Computed values

Crystal  Space group  System  Method  Result
B3CaGe  Cmmm  -  DFT (PBE)  volume 13.5 Å³ per atom
NbPd2Sn2Y  I-42d  -  HSE06 hybrid DFT  calculated least direct gap 0.93 eV
YRhSi3  I4mm  -  r2SCAN meta-GGA  volume 16.9 Å³ per atom
Ga3Y4  P4/mmm  element: Li  r2SCAN meta-GGA  mean binding energy of Li in the voids 0.33 eV per atom; mean voltage on filling with Li 0.33 V; swelling on filling with Li 3.6 %; energy above rivals once filled with Li 61 meV per atom; size of the change of volume for each Li atom added 6.5 Å³